First-principles data

| Compound | System | Method | Remark | Result |
|---|---|---|---|---|
| α-cristobalite SiO2(101) with 4.9 F per nm² | N atom (bonded to 2 C and Zr, and to Si of the surface) of intact adsorbed Zr(NMe2)4, coverage 0.61 per nm² | PBEsol ΔSCF on r2SCAN+rVV10 geometries | not checked against measurements; at best metastable, as a reacted form is lower | core-level N 1s binding-energy shift (relative to N bonded to 2 C and Zr in gaseous Zr(NMe2)4) 2.31 eV |
| GaN/Si3N4 heterostructure formed on the polar surfaces of GaN | N atom (bonded to 2 Si at 1.73 to 1.77 Å and 1 Ga at 1.92 Å; 2.5 Å from the defect's centre; 1.2 Å into the amorphous Si3N4 from the interface at the Ga face (0001) of GaN) at an N vacancy (charge -1; 3.4 Å into the amorphous Si3N4 from the interface at the Ga face (0001) of GaN) in a stack | HSE06 ΔSCF | atoms' shifts narrowly missed their lab check; one small model of the interface; includes this model's interface dipole | core-level N 1s binding-energy shift (relative to the mean line inside the GaN without the defect) -0.90 eV |